* Ge-Ge bond-breaking step in germanium etching by aqueous F⁻ (cluster model Ge(GeH3)(OH)2-GeH3), 4 further explicit waters, etchant at 1 mol/L, associative path: PBE0-D3(BJ)/SMD//B3LYP-D4 (remark: this method missed its lab check) Gibbs free energy of the product complex relative to the separated reactants at 25 °C 50.5 kJ mol⁻¹
* cleavage of the Al–O bond by H2O2 (O–O bond retained) in water for the Al(OH)F(H2O)-OAl(OH)2(H2O) cluster model of Al2O3, 3 further explicit waters, etchant at 1 mol/L, a path on which the metal first binds the new group: LC-ωPBE-D3(BJ)/SMD//B3LYP-D4 (remark: this method missed its lab check; includes the metal's uptake of water; the metal may hold too few waters; forms with a further bridge, which can be much lower, were left out) Gibbs free energy of the product complex relative to the separated reactants at 25 °C 4.2 kJ mol⁻¹
* the aqueous cleavage of the Si-N bond of SiF3-N(SiH3)2 (a cluster model of silicon nitride) by H3PO4 with H3O⁺, 3 further explicit waters, etchant at 1 mol/L, its parts already together, associative path: ωB97M-V/C-PCM//B3LYP-D4 (remark: this method missed its lab check) Gibbs free energy of the product complex relative to the separated reactants at 25 °C 17.5 kJ mol⁻¹
* Si-N cleavage reaction in the SiN_x wet etch by aqueous H3PO4 (model cluster Si(NH2)2(OH)-NHSiH3), 6 further explicit waters, etchant at 1 mol/L, associative path: PBE0-D3(BJ)/SMD//B3LYP-D4 (remark: this method missed its lab check) Gibbs free energy of the product complex relative to the separated reactants at 25 °C -94.3 kJ mol⁻¹
* Si-P bond breaking in the cluster SiH2(OH)-PH2, modelling phosphorus-doped silicon, by NH2O⁻ in aqueous solution, 3 further explicit waters, etchant at 1 mol/L, associative path: PBE0-D3(BJ)/SMD//B3LYP-D4 (remark: this method missed its lab check) Gibbs free energy of the product complex relative to the separated reactants at 25 °C -64.0 kJ mol⁻¹
* Si–N bond-breaking reaction of Si(NHSiH3)(OH)2-NHSiH3 (a cluster representing silicon nitride) with F⁻ and NH4⁺ in water, 3 further explicit waters, etchant at 1 mol/L, its parts already together, associative path: PBE0-D3(BJ)/SMD//B3LYP-D4 (remark: this method missed its lab check) Gibbs free energy of the product complex relative to the separated reactants at 25 °C -10.9 kJ mol⁻¹
* reaction of the SiGe model cluster Si(OH)3-GeH3 with HF2⁻ and NH4⁺ in water that breaks the Si–Ge bond, 3 further explicit waters, etchant at 1 mol/L, its parts already together, associative path: r2SCAN-D4/SMD//B3LYP-D4 (remark: this method missed its lab check) Gibbs free energy of the product complex relative to the separated reactants at 25 °C -92.0 kJ mol⁻¹
* Si-Si bond rupture of Si(OH)F-Si under attack by water (with help from NH3) in aqueous solution, on an edge of a ten-atom cage of silicon with H caps, as on a (100) face (cluster model), 3 further explicit waters, etchant at 1 mol/L, associative path: ωB97M-V/SMD//B3LYP-D4 (remark: this method missed its lab check) Gibbs free energy of the product complex relative to the separated reactants at 25 °C -86.1 kJ mol⁻¹
* aqueous-phase Si–O bond breaking in the Si(OH)3-OB(OH)2 borosilicate-glass cluster model by anionic HF2⁻ with NH4⁺, 3 further explicit waters, etchant at 1 mol/L, its parts already together, associative path: ωB97M-V/SMD//B3LYP-D4 (remark: this method missed its lab check) Gibbs free energy of the product complex relative to the separated reactants at 25 °C 3.7 kJ mol⁻¹
* Si–Ge bond cleavage in SiH2(GeH3)-GeH3 (a cluster model of SiGe) by F⁻ in aqueous solution, 6 further explicit waters, etchant at 1 mol/L, associative path: r2SCAN-D4/SMD//B3LYP-D4 (remark: this method missed its lab check) Gibbs free energy of the product complex relative to the separated reactants at 25 °C -10.7 kJ mol⁻¹
* OH⁻-induced Si–Si cleavage of SiF3-SiH2OH in water (cluster model for Si), 3 further explicit waters, etchant at 1 mol/L, associative path: ωB97M-V/C-PCM//B3LYP-D4 (remark: this method missed its lab check) Gibbs free energy of the product complex relative to the separated reactants at 25 °C -207.2 kJ mol⁻¹
* the aqueous cleavage of the Si-N bond of Si(NHSiH3)(NH2)2-NHSiH3 (a cluster model of silicon nitride) by OH⁻ with N(CH3)4⁺, 3 further explicit waters, etchant at 1 mol/L, its parts already together, associative path: r2SCAN-D4/SMD//B3LYP-D4 (remark: this method missed its lab check) Gibbs free energy of the product complex relative to the separated reactants at 25 °C -34.3 kJ mol⁻¹
* wet chemical oxidation of the Si-Ge bond in SiGe (cluster model SiH(GeH3)(OH)-GeH3) by aqueous H2SO5, 3 further explicit waters, etchant at 1 mol/L, its parts already together, multistep oxidation: LC-ωPBE-D3(BJ)/SMD//B3LYP-D4 (remark: this method missed its lab check) Gibbs free energy of the product complex relative to the separated reactants at 25 °C -448.2 kJ mol⁻¹
* oxidation reaction of GeH(SiH3)(OH)-SiH3 (cluster representation of SiGe) at its Ge–Si bond with the aqueous H2O2/F⁻ system, 3 further explicit waters, etchant at 1 mol/L, its parts already together, multistep oxidation: PBE0-D3(BJ)/SMD//B3LYP-D4 (remark: this method missed its lab check) Gibbs free energy of the product complex relative to the separated reactants at 25 °C -409.0 kJ mol⁻¹
* Sc silicate Sc-O scission by HF with H3O⁺ (aqueous, cluster model Sc(OH)2(H2O)-OSi(OH)3), 3 further explicit waters, etchant at 1 mol/L, its parts already together, a path on which the metal first binds the new group: r2SCAN-D4/SMD//B3LYP-D4 (remark: this method missed its lab check; includes the metal's uptake of water; the metal may hold too few waters; forms with a further bridge, which can be much lower, were left out) Gibbs free energy of the product complex relative to the separated reactants at 25 °C -118.7 kJ mol⁻¹
* Si–N bond cleavage in Si(CH3)2(NH2)-NHSiH3 (SiCN cluster model) by two HF molecules in aqueous solution, 3 further explicit waters, etchant at 1 mol/L, its parts already together, associative path: LC-ωPBE-D3(BJ)/SMD//B3LYP-D4 (remark: this method missed its lab check) Gibbs free energy of the product complex relative to the separated reactants at 25 °C -70.9 kJ mol⁻¹